Calculations on a bilayer of BiTeBr (Te-Bi-Br from the bottom) on BiTeBr (Br-Bi-Te from the bottom) sliding from AcB CbA to AcB AcB stacking (sites labeled bottom to top, uppercase for anions and lowercase for cations) with LDA (remark: not checked against measurements; the LDA lacks long-range dispersion) yield an interlayer binding energy (in AcB AcB stacking) of 14.38 meV/Å². Calculations on a heterostructure of monolayer MoS₂ on polar monolayer CuBiP₂S₆ (2×2 MoS₂ on the Cu-free side of a 1×1 polar layer, the latter strained to match with its dipole pointing away from the interface) with rev-vdW-DF2 (remark: not checked against measurements; this method probably binds layers somewhat too strongly) yield a layer-layer binding energy of 16.94 meV/Å². Calculations on a bilayer of GaSe-type In2SeTe (Se-In-In-Te from the bottom) sliding from AbbA BccB to AbbA CaaC stacking (sites labeled bottom to top, uppercase for anions and lowercase for cations) with rev-vdW-DF2 (remark: not checked against measurements; sensitive to the choice of valence shells) yield an interlayer binding energy (in AbbA BccB stacking) of 16.14 meV/Å², a sliding barrier (out of AbbA BccB stacking) of 25.53 meV per unit cell, a sliding barrier per area (out of AbbA BccB stacking) of 1.685 meV/Å², a sliding barrier (out of AbbA CaaC stacking) of 18.87 meV per unit cell and a peak interlayer shear stress (out of AbbA BccB stacking) of 338 MPa. Calculations on a parallel bilayer of MoGe2N4 sliding from AbBcBbA BcCaCcB to AbBcBbA CaAbAaC stacking (sites lettered from the bottom, anions in capitals) with optB86b-vdW (remark: not checked against measurements; this method probably binds layers somewhat too strongly) yield a layer-layer binding energy of 25.67 meV/Å², a barrier to relative in-plane translation of the layers of 15.03 meV per unit cell and a sliding energy barrier per unit area of 1.919 meV/Å². With optB86b-vdW, we obtain for an antiparallel ZnBr₂ bilayer (CdI₂ structure type) for the AbC AcB-to-AbC BaC sliding transition (sites labeled bottom to top, uppercase for anions and lowercase for cations) (remark: not checked against measurements; sensitive to the choice of valence shells) a layer-layer binding energy of 16.89 meV/Å², a barrier to relative in-plane translation of the layers of 11.64 meV per unit cell, a sliding energy barrier per unit area of 0.964 meV/Å² and a maximum interlayer shear stress of 223 MPa. Calculations on a 3-layer stack of BN in Ab Bc Ca stacking (sites labeled bottom to top, uppercase for anions and lowercase for cations) with optB86b-vdW (remark: not checked against measurements; this method probably binds layers somewhat too strongly) yield an Eb per interface of 24.95 meV/Å². Calculations on an antiparallel bilayer of CdI2-type ZnCl2 on HfS2 sliding from AbC AcB to AbC BaC stacking (site letters run upward, cations lowercase and anions uppercase, layers constrained to equal in-plane lattice constants) with rev-vdW-DF2 (remark: not checked against measurements; this method probably binds layers somewhat too strongly) yield an E_bind in the AbC AcB configuration of 15.35 meV/Å², a sliding energy barrier from AbC AcB stacking of 15.06 meV per unit cell, an areal energy barrier to sliding, leaving the AbC AcB stacking configuration of 1.349 meV/Å² and a sliding energy barrier from AbC BaC stacking of 7.16 meV per unit cell. Calculations on a bilayer of GaSe-type Ga2SSe (Se-Ga-Ga-S from the bottom) on PtSe2 sliding from AbC AbbA to AbC BccB stacking (site letters run upward, cations lowercase and anions uppercase, layers constrained to equal in-plane lattice constants) with LDA (remark: not checked against measurements; the LDA lacks long-range dispersion) yield an interlayer binding energy (in AbC AbbA stacking) of 10.70 meV/Å². With optB86b-vdW, we obtain for a 4-layer stack of GaS in AbbA BaaB AccA CaaC stacking (sites lettered from the bottom, anions in capitals) (remark: not checked against measurements; this method probably binds layers somewhat too strongly) an Eb per interface of 19.19 meV/Å². Calculations on a bilayer of GaSe-type Ga2SeTe (Se-Ga-Ga-Te from the bottom) on ZrSe2 sliding from AbC AccA to AbC BaaB stacking (site letters run upward, cations lowercase and anions uppercase, layers constrained to equal in-plane lattice constants) with rev-vdW-DF2 (remark: not checked against measurements; rough, as the gap is nearly or fully closed; sensitive to the choice of valence shells) yield an interlayer binding energy (in AbC AccA stacking) of 17.30 meV/Å², a ΔEs per unit cell, starting from AbC AccA stacking of 21.97 meV per unit cell, a ΔE_slide/A out of AbC AccA stacking of 1.707 meV/Å², an interlayer sliding barrier for sliding away from AbC BaaB stacking of 8.55 meV per unit cell and a peak τ along the sliding path out of AbC AccA stacking of 339 MPa. With rev-vdW-DF2, we obtain for a bilayer of α-In2Se3-type In2S3 (fourfold side down) on α-In2Se3-type In2S3 (fourfold side up) sliding from AcBbA BcCaB to AcBbA CaAbC stacking (at -2% biaxial strain, sites lettered from the bottom, anions in capitals) (remark: not checked against measurements; a layer's own planes slip at some shifts, so it may keep its form only by symmetry; this method probably binds layers somewhat too strongly) a layer-layer binding energy of 15.79 meV/Å². With optB86b-vdW, we obtain for 4-layer MoSe₂ with AbA CaC AbA BaB stacking (sites labeled bottom to top, uppercase for anions and lowercase for cations) (remark: not checked against measurements; sensitive to the choice of valence shells) an Eb per interface of 25.09 meV/Å². Calculations on a bilayer of H-MoSTe (S-Mo-Te from the bottom) sliding from AbA BaB to AbA CbC stacking (sites labeled bottom to top, uppercase for anions and lowercase for cations) with optB86b-vdW (remark: not checked against measurements; rough, as the gap is nearly or fully closed; sensitive to the choice of valence shells) yield an interlayer Eb (AbA BaB) of 26.74 meV/Å², a barrier to interlayer sliding (initial stacking AbA BaB) of 29.42 meV per unit cell, a sliding energy barrier per unit area from AbA BaB stacking of 3.048 meV/Å², a sliding energy barrier from AbA CbC stacking of 5.00 meV per unit cell and a peak interlayer shear stress on sliding from AbA BaB stacking of 633 MPa. Calculations on the PtSSe/PtS₂ heterobilayer (PtSSe on top, ordered Se-Pt-S from the bottom) under interlayer sliding from AbC AcB to AbC BaC stacking (site letters run upward, cations lowercase and anions uppercase, layers constrained to equal in-plane lattice constants) with rev-vdW-DF2 (remark: not checked against measurements; sensitive to the choice of valence shells) yield an E_bind in the AbC AcB configuration of 21.40 meV/Å², a sliding energy barrier from AbC AcB stacking of 32.48 meV per unit cell, an areal energy barrier to sliding, leaving the AbC AcB stacking configuration of 2.918 meV/Å², a sliding energy barrier from AbC BaC stacking of 18.21 meV per unit cell and a peak interlayer shear stress (AbC AcB start) of 670 MPa. Calculations on the HfSSe/SnS₂ heterobilayer (HfSSe on top, ordered S-Hf-Se from the bottom) under interlayer sliding from AbC AcB to AbC BaC stacking (site letters run upward, cations lowercase and anions uppercase, layers constrained to equal in-plane lattice constants) with r2SCAN+rVV10 (remark: not checked against measurements) yield an E_bind in the AbC BaC configuration of 16.29 meV/Å², a sliding energy barrier from AbC BaC stacking of 19.92 meV per unit cell, an areal energy barrier to sliding, leaving the AbC BaC stacking configuration of 1.707 meV/Å², a sliding energy barrier from AbC AcB stacking of 8.82 meV per unit cell and a peak interlayer shear stress (AbC BaC start) of 370 MPa. With optB86b-vdW, we obtain for monolayer MoSe₂ capped with two WSe₂ layers in an overall AbA BaB AbA registry (site letters run upward, cations lowercase and anions uppercase, layers constrained to equal in-plane lattice constants) (remark: not checked against measurements; sensitive to the choice of valence shells) an Eb per interface of 25.32 meV/Å². Calculations on a 5-layer stack of InSe in AbbA BccB CaaC BccB CaaC stacking (sites lettered from the bottom, anions in capitals) with rev-vdW-DF2 (remark: not checked against measurements; sensitive to the choice of valence shells) yield an Eb per interface of 15.87 meV/Å². Calculations on an antiparallel bilayer of CdI2-type PbBr2 sliding from AbC AcB to AbC BaC stacking (sites lettered from the bottom, anions in capitals) with optB86b-vdW (remark: not checked against measurements; sensitive to the choice of valence shells) yield a layer-layer binding energy of 13.99 meV/Å², a barrier to relative in-plane translation of the layers of 21.10 meV per unit cell, a sliding energy barrier per unit area of 1.286 meV/Å² and a maximum interlayer shear stress of 262 MPa. With optB86b-vdW, we obtain for a PtS₂ bilayer with antiparallel layers shifting laterally from AbC AcB to AbC BaC stacking order (strain: -4% biaxial, stacking order: bottom → top, anions: uppercase) (remark: not checked against measurements; this method probably binds layers somewhat too strongly) a layer-layer binding energy of 22.58 meV/Å², a barrier to relative in-plane translation of the layers of 18.40 meV per unit cell and a sliding energy barrier per unit area of 1.835 meV/Å². Calculations on an antiparallel bilayer of MoSi2N4 sliding from AbBcBbA BaAcAaB to AbBcBbA CbBaBbC stacking (sites labeled bottom to top, uppercase for anions and lowercase for cations) with rev-vdW-DF2 (remark: not checked against measurements; this method probably binds layers somewhat too strongly) yield an interlayer binding energy (in AbBcBbA BaAcAaB stacking) of 25.32 meV/Å², a sliding barrier (out of AbBcBbA BaAcAaB stacking) of 38.53 meV per unit cell, a sliding barrier per area (out of AbBcBbA BaAcAaB stacking) of 5.277 meV/Å² and a sliding barrier (out of AbBcBbA CbBaBbC stacking) of 0.55 meV per unit cell. With optB86b-vdW, we obtain for a bilayer of boron phosphide on MoSSe (S-Mo-Se from the bottom) sliding from AbA Ba to AbA Cb stacking (sites lettered from the bottom, anions in capitals, strained to a common lattice) (remark: not checked against measurements; sensitive to the choice of valence shells) an interlayer binding energy (in AbA Cb stacking) of 24.91 meV/Å², a sliding barrier (out of AbA Cb stacking) of 24.65 meV per unit cell, a sliding barrier per area (out of AbA Cb stacking) of 2.749 meV/Å², a sliding barrier (out of AbA Ba stacking) of 0.60 meV per unit cell and a peak interlayer shear stress (out of AbA Cb stacking) of 519 MPa. With optB86b-vdW, we obtain for a bilayer of H-WSeTe (Se-W-Te from the bottom) sliding from AbA BcB to AbA CaC stacking (sites labeled bottom to top, uppercase for anions and lowercase for cations) (remark: not checked against measurements; sensitive to the choice of valence shells) an interlayer binding energy (in AbA BcB stacking) of 25.37 meV/Å², a sliding energy barrier from AbA BcB stacking of 22.17 meV per unit cell, a sliding barrier per area (out of AbA BcB stacking) of 2.201 meV/Å², a barrier to interlayer sliding (initial stacking AbA CaC) of 14.00 meV per unit cell and a peak interlayer shear stress (out of AbA BcB stacking) of 540 MPa. With rev-vdW-DF2, we obtain for a bilayer of ZrSSe (S-Zr-Se from the bottom) on GaSe sliding from AbbA BaC to AbbA CbA stacking (site letters run upward, cations lowercase and anions uppercase, layers constrained to equal in-plane lattice constants) (remark: not checked against measurements; sensitive to the choice of valence shells) an interlayer binding energy (in AbbA CbA stacking) of 17.61 meV/Å², a sliding barrier out of AbbA CbA stacking of 23.49 meV per unit cell, a sliding barrier per area (out of AbbA CbA stacking) of 1.931 meV/Å², a sliding barrier out of AbbA BaC stacking of 6.69 meV per unit cell and a peak interlayer shear stress (out of AbbA CbA stacking) of 385 MPa. With rev-vdW-DF2, we obtain for a parallel bilayer of GaSe-type InS on SnSe2 sliding from AbC AbbA to AbC BccB stacking (site letters run upward, cations lowercase and anions uppercase, layers constrained to equal in-plane lattice constants) (remark: not checked against measurements; sensitive to the choice of valence shells) an interlayer binding energy (in AbC AbbA stacking) of 16.80 meV/Å², a per-cell sliding energy barrier out of AbC AbbA stacking of 22.05 meV per unit cell, an interlayer sliding barrier per unit area leaving AbC AbbA stacking of 1.709 meV/Å², a sliding barrier per unit cell out of AbC BccB stacking of 15.55 meV per unit cell and a peak interlayer shear stress (out of AbC AbbA stacking) of 372 MPa.